a mean-field microkinetic model on RPBE//rev-vdW-DF2 (worse than guessing on published processes) predicts that thermal MoSi₂ ALD on the Si termination of hexagonal MoSi₂(101̄1) with Mo(CO)₆ in the first half-cycle and SiH₃N(CH₃)₂ in the second (doses: 10 Pa for 2 s then 100 Pa for 10 s, with 5 s purges) (remark: this model missed its lab check; the model has no sink for the precursor's carbon, so any that stays limits growth; saturation is unsure, as dense layers rebuild the surface; no growth of MoSi2; that may be false, as this functional puts deposition too far uphill) has a net growth per cycle of molybdenum at a deposition temperature of 400 °C of 0.00 atoms/nm² and a net growth per cycle of silicon at a deposition temperature of 400 °C of 0.00 atoms/nm². a mean-field microkinetic model on RPBE//rev-vdW-DF2 (worse than guessing on published processes) gives thermal ALD of Mo on Mo(111) using CpMo(CO)2(η3-C3H5) followed by HCOOH (doses: 10 Pa for 2 s then 100 Pa for 10 s, with 5 s purges) (remark: this model missed its lab check; the precursor already loosens a ligand as it lands; the model has no sink for the precursor's carbon, so any that stays limits growth; saturation is unsure, as dense layers rebuild the surface; no growth of Mo, with solid C favoured; that may be false, as this functional puts deposition too far uphill) a net growth per cycle of molybdenum at a deposition temperature of 100 °C of 0.00 atoms/nm² and a net growth per cycle of molybdenum at a deposition temperature of 200 °C of 0.00 atoms/nm².